Simulation summary

PET-OMat-S (machine-learned potential) predicts that orthorhombic RuSi3W2Zr3 in Amm2 has a volume per atom of 17 Å³/atom. MS2 gives orthorhombic Ge4Si4TaTi2V in C222 (remark: doubtful: it includes the strain energy of another functional's geometry) an enthalpy of formation of -0.4 eV atom⁻¹.